formula & space group & system & functional & remark & excess energy with respect to bulk at 0 K [eV atom⁻¹] & surface excess energy based on nominal area at 0 K [J m⁻²] \\
\hline
Al2Au & No. 225 & unsupported 2.34-nm-thick nanosheet with (110) faces, made, 11-layer slab & PBEsol on rescaled r2SCAN geometries & not checked against measurements & 0.129 & 1.34 \\
AlSc & No. 221 & unsupported 1.43-nm-thick nanosheet with (110) faces, made, 6-layer slab & DFT-r2SCAN & not checked against measurements & 0.226 & 1.35 \\